DFT results

Compound  Space group  Functional  Result
Cu₂HgO₄(211) surface  #88  r2SCAN  workfunction 6.2 eV
MgCd₂Te₃  #9  r2SCAN+rVV10  static k value 9